Simulation summary

Compound; Space group; System; Functional; Remark; Result
reaction NiCl* → Ni* + Cl* on Ni-terminated δ-Ni2Si(100) (axes b < a < c); -; -; harmonic transition-state theory on optB88-vdW//rev-vdW-DF2; the same calculation in rev-vdW-DF2 missed its lab check on barriers; "log10 of the forward rate coefficient in s⁻¹ at 200 °C 10.4; log10 of the forward rate coefficient in s⁻¹ at 300 °C 10.8; log10 of the forward rate coefficient in s⁻¹ at 400 °C 11.1; base-10 logarithm of the per-site reverse rate constant in s⁻¹ at 300 °C and unit coverages 11.4"
near-interfacial V_Si center in a HfO2-on-Si(001) stack; -; 0.3 Å into the Si from interface 1, the upper (001) face of Si against HfO2, at a site bonded to 2 O + 2 Si; TASK; "one site in one model; one charge is only metastable; includes a wider rearrangement of the stack; not converged with the cell's size; the same calculation in HSE06 missed its lab check"; "trap energy E_T − E_V for the 0/-1 transition, referenced to the Si valence band 1.01 eV; trap energy E_T − E_V for the -2/-3 transition, referenced to the Si valence band 1.33 eV"
α-quartz silica; #154; C-Ge pair (CSi–GeSi), charge +1, spin 1/2, about C1 symmetry, nucleus: Si with 4 O at 1.61 to 1.62 Å, 3.49 Å from the atom with the most spin; PBEsol on HSE06 geometries; the isotropic part lacks core polarization; "Fermi-contact hyperfine coupling a for silicon-29 3.17 MHz; axial spin-dipolar term b of the ²⁹Si A-tensor (A∥ = a_iso + 2b) -0.58 MHz"
a-Si3N4 slab terminated by NH2 (4.3 nm⁻²) and NH (4.3 nm⁻²); -; "RuO4 adsorbed on a full inhibitor layer of 1,2,4-triazole (bound by triazole + NH2* → C2H2N3* + NH3; 3.4 per nm²), less one molecule per cell,, 1.16 nm² cell, gas at 10 Pa"; transition-state theory on rev-vdW-DF2//r2SCAN+rVV10; "not checked against measurements; one patch of a glass that a learned potential made; the slab has a lower form; with estimated vibrations"; log10 of the equilibrium fractional coverage of the molecular (non-dissociated) precursor state at 250 °C, ignoring its reactions -7.2
the gas-phase dissociative ionization e⁻ + CuH(dmap) → CuH + dmap⁺ (rearranged) + 2 e⁻; -; dmap: 1-dimethylamino-2-propoxo; PBE0-D3(BJ)//ωB97X-D3(BJ); not checked against measurements; thermochemical threshold E_th(0 K) 7.57 eV
pristine Mo(110); -; "reaction [C4H9S]* + SiH3(NiPr2) → NiPr2* + [C4H9S]SiH3 (SiH3(NiPr2) = (diisopropylamino)silane) at a full inhibitor layer of butanethiol (bound by BuSH → C4H9S* + ½ H2; 5.9 per nm²), 1.54 nm² cell, gas at 10 Pa"; transition-state theory on r2SCAN+rVV10; "not checked against measurements; from a constrained structure, not a true saddle; the final products' energy is unknown; with estimated vibrations"; "log₁₀ of the net reaction rate per surface site (s⁻¹) at 150 °C, side reactions ignored -85.3; log₁₀ of the net reaction rate per surface site (s⁻¹) at 250 °C, side reactions ignored -69.4; log₁₀ of the net reaction rate per surface site (s⁻¹) at 350 °C, side reactions ignored -58.5"
low-density a-InGaZnO4 (ρ = 5.24 g/cm³); -; "Zn atom (neighbours O at 1.88, 1.92, 2.07 and 2.18 Å; H at 1.74 Å; nearest metal Zn at 2.72 Å; 1.74 Å from the defect) at an O vacancy holding two H (charge +1; as two H on metals; the missing O was bonded to 2 In and 2 Zn; nearest metals In at 2.0 Å, In at 2.2 Å, Zn at 2.2 Å, Zn at 2.3 Å and Ga at 3.4 Å)"; HSE06 on r2SCAN geometries; "a learned potential made the glass; the isotropic part lacks core polarization; this form is never the stable one in HSE06"; "a_iso(⁶⁷Zn) -63.6 MHz; ⁶⁷Zn hyperfine principal value (smallest in magnitude) -49.2 MHz; ⁶⁷Zn HFC tensor principal value of intermediate magnitude -59.8 MHz; principal ⁶⁷Zn HFCC (largest in magnitude) -81.8 MHz"
Ru(0001), with a quarter layer of O in hcp hollows (2×2); -; "surface Ru atom (bonded to O and 9 Ru, and to Cl of the adsorbate; 1.1 Å below the adsorbate-free surface's top heavy atom; one of 2 alike) beside reacted MoO2Cl2 (split into ClMoO2 (on O and Ru) and Cl (on Ru)), coverage 0.99 per nm²"; RPBE ΔSCF on r2SCAN+rVV10 geometries; "its lab check passed, but had no case like this; other products may be lower"; "Ru 3d5/2 XPS peak position on a Fermi-referenced binding-energy scale calibrated with one measured line 280.14 eV; Ru 3d5/2 CLS relative to the substrate component 0.14 eV"
aqueous [RuF5(OH)]³⁻; -; octahedral, doublet; B3LYP-D4/C-PCM with 12 explicit outer waters; -; "Ru–F bond length (avg.) 2.047 angstrom; d_avg(Ru–OH) 1.978 angstrom; number of H-bonds donated by the solute to the outer waters 1; number of hydrogen bonds donated to the solute by outer-shell water molecules 11"
nitrogen incorporated in place of oxygen in an amorphous In-Zn-O network (In-to-Zn ratio of 2 to 1); -; at an O site originally bonded to In at 2.04 Å, In at 2.05 Å, In at 2.11 Å; HISS; "a learned potential made the glass; not checked against measurements, and a related check on crystals missed; a single hole may be bound too weakly; one site in one model; includes a lasting rearrangement of the glass"; effective electron–electron correlation energy U 0.78 eV
AlCl3 adsorbed on Al-terminated Al3Ti(110); -; -; optB88-vdW//rev-vdW-DF2; the same calculation in rev-vdW-DF2 missed its lab check on binding energies; "harmonic Gibbs free energy of adsorption at 10 Pa and 200 °C -0.80 eV; harmonic Gibbs free energy of adsorption at 10 Pa and 300 °C -0.55 eV; harmonic Gibbs free energy of adsorption at 10 Pa and 400 °C -0.30 eV"
(111) surface of silicon with every outermost atom terminated by a single hydrogen atom; -; etch step (*Si)GeH2(OH) + HCl(g) → *SiH + GeH2Cl(OH)(g) (HCl breaking the last Ge-Si back bond), 1.15 nm² cell; r2SCAN+rVV10; -; "zero-point vibrational energy (ZPVE) correction to the barrier height from the adsorbed state -0.06 eV; ZPE correction to E_TS (referenced to the separated reactants) -0.01 eV; change in zero-point energy upon adsorption, before reaction 0.05 eV; vibrational zero-point energy of the separated products relative to that of the separated reactants 0.05 eV"
amorphous In-Zn oxide (In:Zn = 1:3); -; "In atom (with a share of the trapped electrons; neighbours O at 2.17, 2.22, 2.24 and 2.52 Å; nearest metal Zn at 2.82 Å; 1.39 Å from the defect) at an O vacancy (charge 0; the missing O was bonded to 2 In and 2 Zn; nearest metals In at 1.4 Å, Zn at 2.1 Å, In at 2.7 Å, Zn at 3.2 Å and Zn at 3.3 Å)"; LAK on r2SCAN geometries; "such values missed their lab check, which had only other elements; a learned potential made the glass; includes a lasting rearrangement of the glass"; "QCC C_Q for In-115 -264 MHz; asymmetry parameter η of the electric field gradient tensor 0.46"
the gas-phase reaction GeH3(NiPr2) → GeH4 + iPrN=CMe2; -; -; transition-state theory on r2SCAN-D4//PBE0-D3(BJ); not checked against measurements; "log10 of the HPL rate constant k∞ in s⁻¹ at 200 °C -18.1; log10 of the HPL rate constant k∞ in s⁻¹ at 300 °C -12.6; log10 of the HPL rate constant k∞ in s⁻¹ at 400 °C -8.7"
single Mo atom adsorbed on the Cu(111) surface at 1/4 ML S coverage; -; -; r2SCAN+rVV10; the added element's arrangement is assumed; "nearest-neighbour distance to S at the saddle point for the most facile hop 2.40 angstrom; height h at the TS of the most favorable hop, above the top atom of the clean surface 0.48 angstrom; Bader partial charge at the lowest-barrier hop's transition state 0.93 e; abs(μ_spin) on the adatom (Hirshfeld, easiest-hop saddle) 3.01 Bohr magnetons"
alpha-aluminum oxide; #167; Sb dopant on an Al site (SbAl), charge -3, spin 1/2, about C1 symmetry, nucleus: Sb with 3 O at 2.12 to 2.34 Å, part of the defect and with the most spin; DD-PBE0 on HSE06 geometries; "this charge is never the stable one; the isotropic part lacks core polarization"; "isotropic ¹²¹Sb hyperfine coupling constant -437 MHz; anisotropic ¹²¹Sb hyperfine constant b (A∥ = a + 2b) 464 MHz"
H2 adsorbed on amorphous HfO2 with 6.7 OH per nm²; -; coverage 0.84 per nm², intact; r2SCAN+rVV10; "not checked against measurements; one small patch, and a learned potential made the glass"; adsorption energy, defined as E(adsorbate/surface) − E(surface) − E(free adsorbate) -0.13 eV
amorphous In-Ga-Zn oxide (In:Ga:Zn = 1:2:1); -; "O atom (bonded to 1 Ga and 2 Zn; 2.91 Å from the defect) at an O vacancy holding one H (charge -1; as H on metal; the missing O was bonded to 3 Ga; nearest metals In at 1.6 Å, Zn at 1.7 Å, In at 2.6 Å, Ga at 2.7 Å and Zn at 3.9 Å)"; r²SCAN; "such values missed their lab check; a learned potential made the glass; metals trap two of the electrons, and in HSE06 such forms are almost never as stable as charge +1"; "¹⁷O QCC (C_Q) 3.83 MHz; asymmetry parameter η of the electric field gradient tensor 0.80"
c-CeO2(110) (fluorite, Fm-3m, free-standing slab, 7 cation layers); -; bare; HSE06 on r2SCAN+rVV10 geometries; "this method missed its lab check; the k-mesh can miss a band edge"; average bulk-referenced IP of the two surfaces 6.11 eV
one Rh adatom on Rh(111) with substitutional Ge at x = 0.25 in the first atomic layer; -; -; RPBE; "the same calculation in r2SCAN+rVV10 missed its lab check on metal adatoms; the added element's arrangement is assumed"; adatom adsorption energy, E_ads = E(slab+atom) − E(slab) − E(atom) -3.856 eV
wurtzite AlN with Hf on 6.25% of the cation sites and compensating vacancies on 2.08% of the cation sites; -; (0001) film at -3% biaxial strain, one quasi-random Al44Hf3N48 cell; r2SCAN+rVV10; this method missed its lab check; "high-frequency relative permittivity ε_∞ perpendicular to c 4.36; high-frequency relative permittivity ε_∞ along c 4.61"
gas-phase reaction ZnCl(OEt) → ZnCl + OEt; -; -; r2SCAN-D4//PBE0-D3(BJ); not checked against measurements; bond dissociation enthalpy at 298 K 323.5 kJ/mol
the gas-phase dissociative ionization e⁻ + AlH2(nPr) → AlH(nPr)⁺ + H + 2 e⁻; -; -; PBE0-D3(BJ)//ωB97X-D3(BJ); not checked against measurements; thermochemical threshold E_th(0 K) 9.64 eV
pristine GaAs(110) after adsorption of 8.9 HF/nm²; -; 1.35 nm² cell; r2SCAN+rVV10; from a provisional projection; "average ICOHP of the H-F bonds for added H coordinated to 1 F -9.02 eV; average H–F ICOBI of added H atoms coordinated to 1 F 0.63"